Formula; Symmetry; Functional; Remark; Result
cesium hexafluorohafnate; Amm2, orthorhombic; HSE; -; calculated least direct gap 7.82 eV
GeOSe; Cmc21, orthorhombic; r²SCAN+rVV10; without LO-TO splitting; highest zone-center phonon frequency 862 cm⁻¹